Calculated properties

[SevenNet-0 (machine-learned potential)] YNi2Ge in P63/mmc: bulk modulus B = 88 GPa